Calculated properties

HSE06 ΔSCF on r2SCAN geometries predicts that a hydrogen–gallium defect pair (H_i–Ga_Ge) in diamond-cubic Ge (at the measured lattice, charge 0, atom: Ge with 1 Ga at 2.40 Å and 3 Ge at 2.44 Å, 2.4 Å from the defect) (remark: such values missed their lab check; one k-point can split like atoms by about 0.3 eV) has a core-level Ge 2p binding-energy shift (relative to the perfect crystal) of -0.26 eV.
HSE06 ΔSCF on r2SCAN geometries predicts that tantalum substituting for silicon (Ta_Si) in zinc-blende GeSi (an ordered alloy, charge +1, atom: Ge with 4 Si at 2.39 to 2.45 Å and 1 Ta at 3.00 Å, 3.0 Å from the defect) (remark: such values missed their lab check; one k-point can split like atoms by about 0.3 eV) has a core-level Ge 2p binding-energy shift (relative to the perfect crystal) of 0.52 eV.